{"formula": "TlSbF6", "sg": "R-3", "xc": "r2SCAN", "calculated VBM–CBM gap [eV]": 4.97}
{"formula": "WOsPt", "sg": "Ama2", "xc": "r2SCAN", "V/N [Å³ per atom]": 14.9}
{"formula": "La3BiO4F4", "sg": "P-43m", "xc": "r2SCAN", "V/N [Å³ per atom]": 15.7}
{"formula": "MgPt3H", "sg": "Pm-3m", "xc": "PBE", "lowest zone-centre optical mode frequency [cm-1]": -404, "ω_max(Γ) without LO-TO splitting [cm-1]": 247}
{"formula": "Sr2Ca2Hg", "sg": "I4/mmm", "xc": "r2SCAN", "crystallographic density Dx [g/cc]": 3.71, "decomposition energy (negative if stable) [meV atom⁻¹]": 31, "energy of cohesion [eV atom⁻¹]": 1.88, "density of states at the Fermi level [per eV per atom]": 1.15}
{"formula": "Cs6HgSe4", "sg": "P63mc", "xc": "r²SCAN+rVV10", "remark": "without LO-TO splitting", "top zone-centre optical mode [cm-1]": 146}
{"formula": "TiMoH4", "sg": "R-3m", "xc": "PBEsol", "room-temperature resistivity [μΩ cm]": 22.6}
{"formula": "LuHI", "sg": "R-3m", "xc": "r²SCAN+rVV10", "hyperbolic bandwidth [eV]": 0.00, "metric chroma (C*)": 10, "L*": 62, "redness (a*)": -5, "CIELAB yellow-blue coordinate b*": -9, "solar-weighted absorptance of a planar surface [%]": 72}